DFT-r2SCAN gives rhombohedral Ba2AuSb [R-3m, No. 166] a crystallographic density D_x of 6.975 g/cm^3, an average distance from each atom to its closest neighbor of 3.579 Å, a lattice parameter a of 5.844 Å, a cell parameter along the c axis of 14.33 Å and a ⟨d_NN⟩ (Sb site, 6-fold coordination) of 3.579 Å.
DFT-HSE06 predicts that monoclinic MgCdZn2Se3S [Cm, No. 8] has a crystallographic density D_x of 4.558 g/cm^3, an average distance from each atom to its closest neighbor of 2.449 Å, a lattice parameter a of 8.196 Å, a length of lattice vector b of 8.158 Å, a cell parameter along the c axis of 7.136 Å and a conventional-cell β of 125.0 °.
DFT-PBEsol predicts that triclinic Na2CdZn3AlGaS8 [P1, No. 1] has a crystallographic density D_x of 3.384 g/cm^3, an average distance from each atom to its closest neighbor of 2.340 Å, a lattice parameter a of 6.401 Å, a length of lattice vector b of 6.681 Å, a cell parameter along the c axis of 8.121 Å and a ⟨d_NN⟩ (Na site, 4-fold coordination) of 2.674 Å.
DFT-r2SCAN predicts that tetragonal BaZnGe3 [I4mm, No. 107] has a crystallographic density D_x of 6.191 g/cm^3, an average distance from each atom to its closest neighbor of 2.782 Å, a lattice parameter a of 4.741 Å, a cell parameter along the c axis of 10.04 Å and an avg. 1NN shell distance (Ge site) of 2.666 Å.
DFT-r2SCAN predicts that orthorhombic BaBeSi [Pnma, No. 62] has a crystallographic density D_x of 3.773 g/cm^3, an average distance from each atom to its closest neighbor of 2.575 Å, a lattice parameter a of 7.732 Å, a length of lattice vector b of 3.925 Å, a cell parameter along the c axis of 10.12 Å and a ⟨d_NN⟩ (Be site, 4-fold coordination) of 2.279 Å.
DFT-r2SCAN gives tetragonal CuHfN2 [I41/amd, No. 141] a crystallographic density D_x of 9.816 g/cm^3, an average distance from each atom to its closest neighbor of 2.128 Å, a lattice parameter a of 4.211 Å, a cell parameter along the c axis of 10.30 Å and a ⟨d_NN⟩ (Cu site, 6-fold coordination) of 2.379 Å.
DFT-PBEsol predicts that monoclinic Y2VFeO2Se4 [C2/m, No. 12] has a crystallographic density D_x of 6.479 g/cm^3, an average distance from each atom to its closest neighbor of 2.224 Å, a lattice parameter a of 11.03 Å, a length of lattice vector b of 3.707 Å, a cell parameter along the c axis of 7.942 Å and a conventional-cell β of 92.84 °.
Experiment gives unstrained Co2Si (C37, Pnma) a density of 7.28 g/cm³. DFT-r2SCAN gives Co2Si [Fm-3m] (-2% biaxial strain in the (001) plane) a crystallographic density D_x of 6.903 g/cm^3, an average distance from each atom to its closest neighbor of 2.252 Å, a smallest first-neighbour distance of silicon of 2.252 Å, a distance from silicon to the furthest atom in its first coordination sphere of 2.252 Å and an ε_⊥ (normal to the (001) plane) of 2.444 %.